First-principles data

amorphous Si2N2O surface bearing 1.7 NH2 groups, 3.4 OH groups and 3.4 NH groups per square nanometer, etch step (*O)SiF3 + HF(g) → *OH + SiF4(g) (HF breaking the last Si-O back bond, with a neighbouring group of the surface as the proton's relay; once the site has reacted with 2 HF; the site also has a dative bond to *NH2), the Si whose 1.77 Å bond is severed, initially bonded to F (1.64, 1.64, 1.67 Å), N (1.74 Å) and O (1.77 Å), simulation cell of 1.18 nm² / rev-vdW-DF2//r2SCAN+rVV10 (remark: not checked against measurements; one patch of a glass that a learned potential made; one site of one small amorphous model; the reference surface relaxed to a lower form; the surface is metastable, as it has a lower form) / E_ads of the reactant (negative if bound): -0.79 eV / E(separated products) − E(separated reactants) at the best site found: -0.45 eV
zircon-type hafnium silicate, Fe_Hf center, charge -1, spin 5/2, about D2d symmetry, nucleus: Fe with 8 O at 2.07 to 2.32 Å, part of the defect and with the most spin / DD-PBE0 on HSE06 geometries / ∫(ρ↑ − ρ↓) dV over the atom's Voronoi cell: 4.390 electrons
monoclinic HfO2 in P21/c, C on O's site next to La on Hf's site, charge +2, spin 1/2, on the O site with 3 Hf at a mean 2.08 Å, about C1 symmetry / hybrid DFT (HSE06) / net spin magnetization summed over all C sites: 0.62 electrons / net spin magnetization summed over all Hf sites: 0.08 electrons / net spin magnetization summed over all La sites: 0.01 electrons / net spin magnetization summed over all O sites: 0.28 electrons
Hg-doped GaSb (F-43m, 5.5×10²⁰ cm⁻³, 3.12% of Ga sites substituted), r2SCAN+rVV10 cell dimensions of the dopant-free crystal, periodic dopants in the neutral charge state, local point group -43m / DFT (r2SCAN) (remark: not checked against measurements) / mean nearest-neighbour distance of mercury: 2.732 Å / displacement of the Hg atom from its ideal lattice site: 0.00 Å / average bond length of the replaced host atom before doping: 2.643 Å
(CH3)2NNH2 on the (110) surface of molybdenum precovered with 5.3 bromine atoms per nm², surface cell area 1.12 nm² / rev-vdW-DF2 / minimum adsorbate–surface N–Mo distance: 2.25 Å / C–N bond distance in the adsorbate: 1.48 Å / N-N bond length of the adsorbed species: 1.48 Å
CH2OH adsorbed on the (111) face of iridium with an existing adlayer of 1.9 EtCp/nm², surface cell area 1.61 nm² / rev-vdW-DF2 / minimum adsorbate–surface C–Ir distance: 2.09 Å / C–H bond distance in the adsorbate: 1.10 Å / C–O bond distance in the adsorbate: 1.47 Å / O–H bond distance in the adsorbate: 0.99 Å
added boron atom in amorphous TaN, one supercell, lowest-energy site, neighbors Ta 2.13, Ta 2.14, Ta 2.20, Ta 2.27, Ta 2.31, Ta 2.42 Å / DFT (r2SCAN) (remark: a most stable site has a host atom moved to another place, and a lower one may have been missed; a learned potential made the glass) / lowest of the three B vibrational frequencies with host atoms fixed: 540 cm^-1 / B vibrational frequency (host atoms fixed, middle of three modes): 706 cm^-1 / vibrational frequency ν_max of B (highest of 3 modes, fixed host): 846 cm^-1
arsenic dangling bond backed by two Ga atoms and one As atom, near an Al$_2$O$_3$/GaAs(001) (As-terminated) interface, 1.6 Å into the GaAs from interface 2, the lower As-terminated (001) face of GaAs against Al2O3, total charge 0, reaction: As-H → H in one of that atom's back bonds / r2SCAN + harmonic transition-state theory (remark: one path at one site in one model; the bonds that change differ from those named; the reactants have a lower arrangement; only H's modes are counted; no tunnelling; not checked against measurements) / forward kinetic isotope effect, kH/kD, at 125 °C: 2.2 / forward kinetic isotope effect, kH/kD, at 400 °C: 1.7
ZrCl4 on an otherwise clean Ru(10-10) surface, coverage 1.09 × 10¹⁴ cm⁻², molecular state / r2SCAN+rVV10 / substrate deformation energy E_def,sub: 0.22 eV / E_def(adsorbate): 3.14 eV / interaction energy of the deformed adsorbate and surface: -8.12 eV / E_ads,nl (nonlocal dispersion part of the adsorption energy): -0.86 eV / ZPE change on adsorption: 0.02 eV / highest normal-mode wavenumber of the adsorbate in the harmonic approximation: 290 cm^-1
initially bare amorphous InGaZnO4, then modified (added HBr: 1.7 per nm²), recoil ejection of Br from the surface, kick along the outward normal to the Br atom, which has 1 Br-Ga bond to the surface and lies 0.52 Å below the highest atom, 1.16 nm² cell at 0 K, one trajectory after a recoil of 4.917 eV / r2SCAN molecular dynamics (remark: a learned potential made the glass) / sphere-integrated magnetic moment on the Br after 176.8 fs: 0.39 μ_B
SiO2/Si(001) interface with a Si dangling bond backed by two Si and one O (model 3), 0.7 Å into the Si from interface 2, total charge -1, reaction: Si-H → bare Si + H in a nearby bond / HISS (remark: one path at one site in one model; more than one step, with one saddle converged; the same calculation in HSE06 missed its lab check) / energy of the transition state relative to the neutral passivated site alone and an electron at the conduction edge of Si: 3.48 eV
near-interface As-Ga3 dangling bond for HfO2 on GaAs(110), 1.2 Å into the GaAs from interface 2, the lower (110) face of GaAs against HfO2, total charge 0, reaction: As• + H2O → As-OH + H / RPBE (remark: one path at one site in one model; the released atom ends up bonded, not free; an end point may not be fully relaxed; the end is hardly a minimum; the climb out of an intermediate well exceeds this barrier; more than one step, with one saddle converged; not checked against measurements) / back-reaction barrier, Eb,rev: 0.04 eV
beta-Ga2O3 in C2/m, Ge on Ga's site next to Mg on Ga's site, charge +1, spin 1/2, on the Ga site with 4 O at a mean 1.84 Å and the Ga site with 6 O at a mean 2.00 Å, about C1 symmetry, nucleus: Ga with 4 O at 1.82 to 1.90 Å, 1.9 Å from the atom with the most spin, the lower in isotropic coupling's size of 2 such / PBEsol on HSE06 geometries / ⁶⁹Ga quadrupolar coupling constant CQ: 26.7 MHz / ∫(ρ↑ − ρ↓) dV over the atom's Voronoi cell: -0.003 electrons
amorphous oxide with a metal composition of In:Ga:Zn = 3:2:1, O atom (bonded to 2 In and 1 Ga; 2.90 Å from the defect) at an O vacancy (charge 0; the missing O was bonded to 1 In, 1 Ga and 2 Zn; nearest metals Ga at 1.7 Å, Zn at 2.0 Å, In at 2.4 Å, Zn at 2.5 Å and Ga at 3.2 Å) / DFT (r2SCAN) (remark: such values missed their lab check; a learned potential made the glass) / electric quadrupole coupling constant C_Q of the O-17 nucleus: 5.10 MHz / quadrupole asymmetry parameter η: 0.50
4H-SiC in P63mc, Fe on Si's site, on the hexagonal site of Si, net spin 4 μB at charge 0 and 5 μB at charge -1 / DD-r2SCAN / configuration-coordinate difference ΔQ between the q = 0 and q = -1 equilibrium geometries: 0.62 amu^½ Å / largest single-atom relaxation between charge states 0 and -1: 0.05 Å
the reaction AlH2(Me-amd)* → AlH2* + Me-amd* on Al/Cu-terminated η2-CuAl(001) (axes b < c < a), Me-amd: N,N'-dimethylacetamidinate / RPBE//rev-vdW-DF2 (remark: this method puts whole depositions too far uphill) / reaction energy at infinite separation of the adsorbed species: -0.49 eV
low-quartz SiO2(0001) with 9.7 geminal silanol groups per square nanometre, one impact of a neutral 50 eV Ar atom, incident along the normal, aimed at a point 0.1 Å from the highest Si atom, on a line that passes 1.36 Å from O at the top and 1.42 Å from O 0.2 Å below the top, slab at 0 K / r2SCAN+rVV10 on r2SCAN geometries (remark: not checked against measurements; one trajectory, not a mean) / net energy change of the relaxed slab plus any departed species at rest, relative to the pristine slab and the free projectile: 4.28 eV
F-adsorbed Au(100) (θ = 17.8 F/nm², initially adsorbate-free surface), reaction HF(g) → F(surface) + 1/2 H2(g), 1.34 nm² surface cell / r2SCAN+rVV10 (remark: this method missed its lab check; a rebuilt layer, which a real surface needn't reach) / cumulative average reaction energy up to this coverage, starting from zero: 0.96 eV
amorphous oxide with a metal composition of In:Ga:Zn = 3:1:1, O atom (bonded to 3 In at 2.09 to 2.17 Å), non-defective cell, melt-quench realization 6 / r2SCAN with semicore states (remark: such values missed their lab check; a learned potential made the glass) / electric quadrupole coupling constant C_Q of the O-17 nucleus: 5.34 MHz
amorphous In-Ga-Zn oxide (In:Ga:Zn = 1:2:1), O atom (of a hydroxyl; neighbours In at 2.17 Å (which has 5 O), In at 2.26 Å (6 O), Zn at 2.26 Å (5 O); H at 0.971 Å; 0.97 Å from the defect) at interstitial H (charge +1; as a hydroxyl; nearest metals In at 2.6 Å, Zn at 2.7 Å, In at 2.8 Å, Zn at 2.9 Å and In at 3.0 Å), 1 eV broadening, energy scale calibrated to ZnO's measured peak / LAK with a full core hole on r2SCAN geometries (remark: such values missed their lab check; a learned potential made the glass) / O K-edge onset energy (σ = 0.25 Mb): 533.08 eV / spectral centroid Ec of the oxygen K-edge absorption in the range 528 to 548 eV: 538.96 eV / O K-edge XAS peak position (1st of 3 peaks): 535.1 eV / energy of the 2nd of 3 maxima in the oxygen K-edge X-ray absorption spectrum: 541.5 eV / O K-edge XAS peak energy E_peak (3rd of 3): 547.1 eV
gas-phase reaction WOF4 + SiH3N(CH3)2 → WO(N(CH3)2)F3 + SiH3F / transition-state theory with Eckart tunneling on PBE0-D3(BJ)//ωB97X-D3(BJ) (ωB97X-V for some structures) (remark: not checked against measurements; overstated, as the saddle lies below the reactants) / decadic logarithm of the reaction rate constant in cm³ per molecule per second at 100 °C in the high-pressure limit: -14.0 / decadic logarithm of the reaction rate constant in cm³ per molecule per second at 200 °C in the high-pressure limit: -14.4 / decadic logarithm of the reaction rate constant in cm³ per molecule per second at 300 °C in the high-pressure limit: -14.6 / decadic logarithm of the reaction rate constant in cm³ per molecule per second at 400 °C in the high-pressure limit: -14.7
RhAl (rhodium aluminide) in Pm-3m, Sn_Rh center / DFT (r2SCAN) (remark: not checked against measurements; may not be converged with the cell's size) / dissolution energy of Sn with elemental bulk Sn and Rh as reference states: 5.12 eV
TaC (tantalum carbide) in Fm-3m, migration of the Nb interstitial / optB86b-vdW on r2SCAN geometries (remark: not checked against measurements) / barrier to long-range 3D migration: 0.41 eV / dissolution energy of Nb at the rate-limiting saddle point (reference: bulk niobium): 12.04 eV
gaseous TaCl5(C2H4), name: pentachloro(ethylene)tantalum / G0W0@ωB97X-D3(BJ)//ωB97X-D3(BJ) (remark: not checked against measurements) / vertical ionization energy from occupied level 1 (counted from the HOMO, degenerate levels as one): 10.9 eV / vertical ionization energy from occupied level 2 (counted from the HOMO, degenerate levels as one): 11.6 eV / vertical ionization energy from occupied level 3 (counted from the HOMO, degenerate levels as one): 13.0 eV / vertical ionization energy from occupied level 4 (counted from the HOMO, degenerate levels as one): 13.5 eV / vertical ionization energy from occupied level 5 (counted from the HOMO, degenerate levels as one): 13.7 eV / vertical ionization energy from occupied level 6 (counted from the HOMO, degenerate levels as one): 14.0 eV
elementary step SiCl2F* → SiCl2* + F* on the Si-terminated (210) surface of HfSi (cell with b < c < a) / optB88-vdW//rev-vdW-DF2 (remark: the same calculation in rev-vdW-DF2 missed its lab check) / transition-state energy relative to the adsorbed reactant: 0.57 eV
zinc-blende aluminum phosphide, Pb_Al center, chemical potentials referenced to the elemental phases / r2SCAN with HSE06 band edges (remark: not checked against measurements) / defect formation energy with EF halfway between the VBM and CBM: 2.18 eV / thermodynamically stable charge state at EF = E_VBM + Eg/2: 1 e
Si0.5Ge0.5(100) slab with one Si-bound OH and one Ge-bound H per dimer, alternating between the two sides of the row, Cl atom (bonded to Hf; one of 4 alike) of intact adsorbed HfCl4, θ = 0.82 nm⁻² / r2SCAN on r2SCAN+rVV10 geometries (remark: one random arrangement of the alloy) / initial-state Bader charge of Cl (no core hole): -0.60 e / Bader charge of Cl with the core hole (hole charge included): 0.11 e / Bader electron gain ΔN of the adsorbate in response to core ionization (overestimates the transferred charge): 0.12 / max–min spread in initial-state Cl 2p3/2 chemical shifts among like atoms: 0.52 eV
clean bixbyite In2O3(111), ligand transfer O* + SOBr2 → O-SOBr* + Br*, which hands Br to a top In atom (originally bonded to 5 O), 1.78 nm² surface cell / RPBE//r2SCAN+rVV10 (remark: not checked against measurements; the barrier may be largely the molecule's release from another site) / E(TS) − E(adsorbed state): 0.50 eV / energy of the transition state relative to the isolated reactants: 0.49 eV / transition-state energy relative to the final state, ETS − EFS: 0.68 eV
SiH3SiHSiH3–H bond-breaking step Si3H8* → SiH3SiHSiH3* + H* on Si-terminated CoSi2(111) with 3.6 CO nm⁻² preadsorbed, surface cell area 1.12 nm² / RPBE//rev-vdW-DF2 (remark: an adsorbed state may be short-lived) / Ea of the reverse step, with the products adsorbed apart as the reference: 0.99 eV
F-decorated O vacancy near the interface of amorphous SiO2 on amorphous InGaZnO4 (interface model 2), 6.6 Å deep in a-InGaZnO4, measured from interface 1 / DFT (r2SCAN) (remark: one site in one model; a nearby site is lower; a lower state of another sort isn't counted; a lower structure may be missing; not checked against measurements) / Eb(F) referenced to F interstitial 7.0 Å inside a-InGaZnO4, bound > 0, EF = EV of a-InGaZnO4: 2.85 eV
amorphous oxide with a metal composition of In:Ga:Zn = 10:1:1, In atom (bonded to 5 O; 3.59 Å from the defect) at an O vacancy (charge +2; the missing O was bonded to 2 In and 1 Zn; nearest metals Zn at 2.2 Å, In at 2.3 Å, In at 2.9 Å, Ga at 3.0 Å and In at 3.6 Å) / DFT (r2SCAN) (remark: not checked against measurements; a learned potential made the glass; without the cell's charged background, about 0.2 eV higher per unit of positive charge; with the core hole its sign may differ) / In 1s binding energy shift in the initial-state approximation, relative to the In mean in the pristine film: -0.29 eV / In 1s binding energy shift in the initial-state approximation, relative to the same atom without the defect: -0.04 eV
hydroxylated (-111) surface of monoclinic ZrO2 with 4.5 bridging OH groups per nm², C atom (bonded to 2 H, O and C) of intact adsorbed BuOH, θ = 0.75 nm⁻² / r2SCAN ΔSCF on r2SCAN+rVV10 geometries (remark: not checked against measurements; a bond of the surface opens) / core-level C 1s binding-energy shift (relative to C bonded to 2 H, O and C in gaseous BuOH): -0.98 eV / initial-state part of the C 1s shift (relative to C bonded to 2 H, O and C in gaseous BuOH): 0.50 eV / final-state (screening) part of the C 1s shift (relative to C bonded to 2 H, O and C in gaseous BuOH): -1.48 eV